Calculations on the (010) surface plane of orthorhombic AgCu2PS4 (Pmn2_1) with HSE06, as a correction to r2SCAN+rVV10 yield an ionisation energy by HSE06 at the most stable face of 5.90 eV and an electron affinity by HSE06 of 3.26 eV.
Calculations on the (100) surface of pyrite-type GeN2 (Pa-3) with HSE06, as a correction to r2SCAN+rVV10 yield an ionisation energy by HSE06 at the most stable face of 6.12 eV and an electron affinity by HSE06 of 2.19 eV.
Calculations on the (010) surface plane of monoclinic SbAsSe3 (P2_1/c) with HSE06, as a correction to r2SCAN+rVV10 yield an ionisation energy by HSE06 at the most stable face of 5.24 eV and an electron affinity by HSE06 of 3.90 eV.
Calculations on the (010) surface plane of monoclinic BeAl2SiN4 (Pc) with HSE06, as a correction to r2SCAN yield an ionisation energy by HSE06 at the most stable face of 6.73 eV and an electron affinity by HSE06 of 0.31 eV.
Calculations on the (010) surface of ScInS3 (Cmc21) with HSE06, as a correction to r2SCAN+rVV10 yield an ionisation energy by HSE06 at the most stable face of 6.73 eV and an electron affinity by HSE06 of 4.13 eV.
Calculations on the (010) surface plane of monoclinic Zn3TeS2 (Cc) with HSE06, as a correction to r2SCAN+rVV10 yield an ionisation energy by HSE06 at the most stable face of 6.13 eV and an electron affinity by HSE06 of 3.48 eV.
Calculations on the (010) surface plane of monoclinic SrGeSe2 (P2_1/c) with HSE06, as a correction to r2SCAN+rVV10 yield an ionisation energy by HSE06 at the most stable face of 4.44 eV and an electron affinity by HSE06 of 2.26 eV.
Calculations on the (0001) surface plane of rhombohedral Al4C3 with HSE06, as a correction to r2SCAN+rVV10 yield an ionisation energy by HSE06 at the most stable face of 4.46 eV and an electron affinity by HSE06 of 2.30 eV.
Calculations on the (100) surface of SrAs2O4 (C2/m) with HSE06, as a correction to r2SCAN+rVV10 yield an ionisation energy by HSE06 at the most stable face of 6.52 eV and an electron affinity by HSE06 of 1.68 eV.
With HSE06, as a correction to r2SCAN+rVV10, we obtain for the (111) surface plane of monoclinic PbCu2O2 (C2/c) (remark: about 0.4 eV less on a face of like energy) an ionisation energy by HSE06 at the most stable face of 5.16 eV and an electron affinity by HSE06 of 3.67 eV.
With HSE06, as a correction to r2SCAN+rVV10, we obtain for the (0001) surface of MgZrO3 (R-3) (remark: about 1.3 eV more on a face of like energy) an ionisation energy by HSE06 at the most stable face of 6.74 eV and an electron affinity by HSE06 of 0.54 eV.
Calculations on the (110) surface of CdZn3S4 (P-43m) with HSE06, as a correction to r2SCAN+rVV10 yield an ionisation energy by HSE06 at the most stable face of 6.70 eV and an electron affinity by HSE06 of 3.67 eV.
Calculations on the (102) surface plane of tetragonal NiSi3P4 (I-42m) with HSE06, as a correction to r2SCAN+rVV10 yield an ionisation energy by HSE06 at the most stable face of 5.53 eV and an electron affinity by HSE06 of 4.63 eV.
With HSE06, as a correction to r2SCAN+rVV10, we obtain for the (110) surface of MgGeP2 (I-42d) an ionisation energy by HSE06 at the most stable face of 5.73 eV and an electron affinity by HSE06 of 3.74 eV.
With HSE06, as a correction to r2SCAN+rVV10, we obtain for the (110) surface plane of monoclinic Cu2Al2Se3S (C2) (remark: from the mean of two faces 0.5 eV apart) an ionisation energy by HSE06 at the most stable face of 6.02 eV and an electron affinity by HSE06 of 3.51 eV.
With HSE06, as a correction to r2SCAN+rVV10, we obtain for the (010) surface of MgTeO4 (P2/c) (remark: about 0.4 eV more on a face of like energy) an ionisation energy by HSE06 at the most stable face of 8.47 eV and an electron affinity by HSE06 of 4.54 eV.
Calculations on the (111) surface plane of cubic TlLa3O6 (Ia-3) with HSE06, as a correction to r2SCAN yield an ionisation energy by HSE06 at the most stable face of 5.89 eV and an electron affinity by HSE06 of 3.49 eV.
With HSE06, as a correction to r2SCAN+rVV10, we obtain for the (100) surface of Li2SnTeO6 (Pnn2) an ionisation energy by HSE06 at the most stable face of 9.17 eV and an electron affinity by HSE06 of 4.62 eV.
With HSE06, as a correction to r2SCAN+rVV10, we obtain for the (011) surface plane of triclinic As8Te3S9 (P-1) an ionisation energy by HSE06 at the most stable face of 5.79 eV and an electron affinity by HSE06 of 4.76 eV.
With HSE06, as a correction to r2SCAN+rVV10, we obtain for the (11-20) surface of wurtsalt ZnZrN2 (P3m1) (remark: a learned potential puts a cut that couldn't be used 0.16 J/m² lower) an ionisation energy by HSE06 at the most stable face of 4.62 eV and an electron affinity by HSE06 of 1.40 eV.
Calculations on the (11-20) surface plane of trigonal ZnHfN2 (P3m1) with HSE06, as a correction to r2SCAN+rVV10 (remark: a learned potential puts a cut that couldn't be used 0.16 J/m² lower) yield an ionisation energy by HSE06 at the most stable face of 4.65 eV and an electron affinity by HSE06 of 1.29 eV.
Calculations on the (01-18) surface plane of rhombohedral SrPb3S4 (R-3m) with HSE06, as a correction to r2SCAN+rVV10 yield an ionisation energy by HSE06 at the most stable face of 4.42 eV and an electron affinity by HSE06 of 2.98 eV.
With HSE06, as a correction to r2SCAN+rVV10, we obtain for the (001) surface plane of triclinic Sb8Se3S9 (P-1) an ionisation energy by HSE06 at the most stable face of 5.52 eV and an electron affinity by HSE06 of 3.89 eV.
With HSE06, as a correction to r2SCAN+rVV10, we obtain for the (100) surface plane of orthorhombic Cu2HgIn2S5 (C222_1) an ionisation energy by HSE06 at the most stable face of 5.21 eV and an electron affinity by HSE06 of 4.08 eV.